rhombohedral Mo₂CoPdSi₂ (molybdenum cobalt palladium silicide) (space group R3̄m, #166), lattice parameters set to Mo₂CoNiSi₂ values | PBE | computed Eg 0.00 eV
monoclinic Fe₂PtNi intermetallic (space group P2/m, #10), ε_[010] = +1.5%, uniaxial | PBEsol | computed Eg 0.00 eV